Calculated properties

amorphous-phase In<sub>2</sub>O<sub>3</sub>, In atom (bonded to 6 O; to 5 O without the defect; 3.44 Å from the defect) at an O vacancy holding two H (charge +2; as one H on metal and a hydroxyl; the missing O was bonded to 3 In; nearest metals In at 2.2 Å, In at 2.3 Å, In at 2.4 Å, In at 3.2 Å and In at 3.2 Å) / HSE06 on r2SCAN geometries (remark: such values missed their lab check, which had only other elements; a learned potential made the glass) / quadrupole coupling C_Q of ¹¹⁵In -340 MHz
amorphous In-Zn oxide (In:Zn = 5:1), In atom (neighbours O at 2.07, 2.09, 2.14, 2.15 and 2.24 Å; nearest metal Zn at 2.92 Å; 2.34 Å from the defect) at an O vacancy (charge +2; the missing O was bonded to 2 In and 1 Zn; nearest metals Zn at 2.3 Å, In at 2.3 Å, In at 2.5 Å, Zn at 3.0 Å and Zn at 3.1 Å) / r²SCAN (remark: such values missed their lab check, which had only other elements; a learned potential made the glass) / quadrupole coupling C_Q of ¹¹⁵In 218 MHz / field-gradient asymmetry η 0.87
amorphous ternary oxide containing indium and gallium in a mole ratio of 2 to 1, In atom (bonded to 5 O; to 6 O without the defect; 2.50 Å from the defect) at interstitial H (charge -1; as a hydroxyl; nearest metals In at 2.4 Å, In at 2.5 Å, In at 2.5 Å, In at 2.9 Å and Ga at 3.2 Å) / HSE06 on r2SCAN geometries (remark: such values missed their lab check, which had only other elements; a learned potential made the glass; it may ionize in a larger cell; metals trap two of the electrons, and in HSE06 such forms are almost never as stable as charge +1; includes a lasting rearrangement of the glass; the sign means little, as η is near 1) / quadrupole coupling C_Q of ¹¹⁵In 242 MHz
amorphous InGaZnO_x (In/Ga/Zn molar ratio 10/1/1), In atom (bonded to 6 O; 2.73 Å from the defect) at interstitial H (charge +1; as a hydroxyl; nearest metals In at 2.5 Å, In at 2.6 Å, In at 2.6 Å, In at 2.7 Å and In at 3.2 Å) / LAK on r2SCAN geometries (remark: such values missed their lab check, which had only other elements; a learned potential made the glass) / quadrupole coupling C_Q of ¹¹⁵In -102 MHz
amorphous InGaZnO_x (In/Ga/Zn molar ratio 3/2/1), In atom (bonded to 6 O; 3.29 Å from the defect) at an O vacancy (charge +2; the missing O was bonded to 1 In and 2 Ga; nearest metals Ga at 1.9 Å, Ga at 2.1 Å, In at 2.1 Å, In at 3.3 Å and Ga at 3.5 Å) / HSE06 on r2SCAN geometries (remark: such values missed their lab check, which had only other elements; a learned potential made the glass; includes a lasting rearrangement of the glass) / quadrupole coupling C_Q of ¹¹⁵In -246 MHz